First-principles data

Task: estimate the r2SCAN+rVV10 result for Cs₂AcScTe₄ (cesium actinium scandium telluride) in P2/m.
Answer: band center ε_5f − E_VBM of occupied Ac states -2.34 eV, Te 5s orbital occupancy per atom 1.7, band center ε_5s − E_VBM of occupied Te states -10.00 eV, Te 5p orbital occupancy per atom 4.8 and band center ε_5p − E_VBM of occupied Te states -1.49 eV